Formula	Space group	Case	Method	Remark	Ratio of step energies (this one's per length to that of the B step (close-packed, with a triangular microfacet))	Step formation energy per length (extrapolated to an isolated step from terraces 5.0 to 12.6 Å wide) [meV/Å]
copper	Fm-3m	open [11-2] step on the (111) surface, unreconstructed, one layer high	RPBE on rescaled PBEsol geometries	the same calculation in r2SCAN+rVV10 missed its lab check	1.22	100.7